DFT results

When monoclinic YTlTe₂ (C2/m) is calculated with PET-OMAD-S (machine-learned potential), the shear modulus (Hill average) is 20.27 GPa, the Young's modulus (Hill average) is 51.05 GPa, the Poisson's ratio (Hill average) is 0.259, the longitudinal speed of sound in a polycrystal is 3.002 km/s, the transverse speed of sound in a polycrystal is 1.711 km/s and the elastic Debye temperature is 176.7 K.
When Be3Zn2S5 (R3m) is calculated with PET-OMat-S (machine-learned potential), the shear modulus (Hill average) is 46.79 GPa, the Young's modulus (Hill average) is 117.7 GPa, the elastic constant C11 is 146.0 GPa, the elastic constant C12 is 47.44 GPa, the elastic constant C13 is 41.08 GPa and the elastic constant C33 is 177.3 GPa.